r²SCAN+rVV10 gives the (010) surface of Y3CrC3 (Cmcm) a workfunction of 2.55 eV.
PBEsol predicts that the (010) surface of Y2Ir5B4 (Fmmm) has a workfunction of 3.61 eV.
r2SCAN gives a (301) slab of Sn2Hf3 (P4/mbm, tetragonal) a workfunction of 4.16 eV.
r2SCAN gives a (301) slab of Sc3PN (Pnma, orthorhombic) a workfunction of 2.98 eV.
r2SCAN gives a (210) slab of Be2RhNi (Fm-3m, cubic) (spin polarization neglected) a workfunction of 4.57 eV.
r2SCAN gives a (0001) slab of Bi2NiLi (P-3m1, trigonal) (spin polarization neglected) a workfunction of 2.73 eV.
r2SCAN predicts that a (105) slab of Pd2Fe3 (I4/mmm, tetragonal) has a workfunction of 4.64 eV.
r²SCAN+rVV10 predicts that a (100) slab of Sn3AgK (I4mm, tetragonal) has a workfunction of 3.77 eV.
RPBE gives the (21-30) surface of CeCo3Cu2 (P6/mmm) a workfunction of 3.22 eV.
r2SCAN predicts that the (130) surface of ThCo2Ni3 (Cmmm) has a workfunction of 3.83 eV.
r2SCAN gives a (110) slab of Ir3Co (Pm-3m, cubic) a workfunction of 4.92 eV.
r2SCAN predicts that a (0001) slab of Ga4Ni3Li (R-3m, rhombohedral) (spin polarization neglected) has a workfunction of 3.30 eV.
r2SCAN gives a (30-31) slab of D019 Mn3Ge a workfunction of 4.26 eV.
r2SCAN predicts that a (103) slab of Al2Ga2Sr (I4/mmm, tetragonal) has a workfunction of 3.91 eV.
r2SCAN gives the (110) surface of HfNb2Re (Immm) a workfunction of 3.95 eV.
r2SCAN gives a (170) slab of Bi3Pd2Sr3 (Cmcm, orthorhombic) a workfunction of 3.12 eV.